First-principles data

monoclinic Ga2S3 (Cc)
functional: PBE+D3
lowest optical phonon frequency at Γ (imaginary shown as negative): 70.54 cm⁻¹

Li4Au2GaPb (#160), biaxial ε∥ = -2%, (10-10) plane
functional: MACE-MPA-0 (machine-learned potential)
cell volume per atom: 17 Å³/atom